First-principles data

| crystal | symmetry | system | theory | result |
|---|---|---|---|---|
| tetragonal W₂Mo₂GeSi₇ | P4mm, No. 99 | v(Ge)[0] defect, 48-atom host supercell | r²SCAN | electronic density of states near the Fermi level (within about 0.4 eV) 0.240 states/eV per atom |
| orthorhombic In₃PAsSb | Pmm2, No. 25 | Sb(As)[0] defect (site 1 of 2), 24 atoms per supercell, pure elements as reference | TM | ΔEf 0.39 eV |
| triclinic Ta₅CrC₆ | P1̄, No. 2 | v(C)[0] defect (next to 1 Cr and 5 Ta), 36-atom host supercell | r2SCAN+rVV10 | electronic density of states near the Fermi level (within about 0.4 eV) 0.301 states/eV per atom; degree of spin polarisation around EF 7.12 %; total magnetic moment per cell 6.707 μ_B; largest on-site spin moment 2.363 μ_B |
| monoclinic NiVO₄(001) slab | C2/m, No. 12 | 18.0 Å slab | r²SCAN | mean NN distance 1.759 Å; distance between the top and bottom atomic planes of the slab 16.82 Å; minimum interatomic distance 1.620 Å |
| monoclinic Cd₄SnS₄Se | Cm, No. 8 | - | v2-sregTM | electronic density of states near the Fermi level (within about 0.4 eV) 0.091 states/eV per atom |
| Co3PdN | Pm-3m | Cu substituting for Pd, 1 in 8 | PBEsol | electronic density of states near the Fermi level (within about 0.4 eV) 1.080 states/eV per atom; degree of spin polarisation around EF -56.06 %; total magnetic moment per cell 37.98 μ_B; largest on-site spin moment 1.476 μ_B |
| Ti₂InN MAX phase | - | - | LDA | electronic density of states near the Fermi level (within about 0.2 eV) 0.558 states/eV per atom |
| cubic Zr₃Ag | Pm3̄n, No. 223 | Cd(Ag) defect, 1/8 substitution | PET-OMAD-S (machine-learned potential) | ΔE_sub -0.28 eV |